{"compound": "Al substituting for Co at the B20 CoSi(001)/O-terminated α-quartz SiO2(0001) coincidence interface", "system": "substituting on the most compressed Co site, one solute atom per 1.54 nm², matched at 8:7 surface cells, rotated by 0°, SiO2 strained by 2.9% and 1.8%", "method": "r²SCAN", "remark": "not checked against measurements; an idealized interface, with no sites tried inside the SiO2; the partner has distorted; the host has moments that may be an artifact; the interface was relaxed in a higher electronic state", "segregation energy relative to a substitutional site in bulk CoSi (negative = favorable segregation) [eV]": 0.14}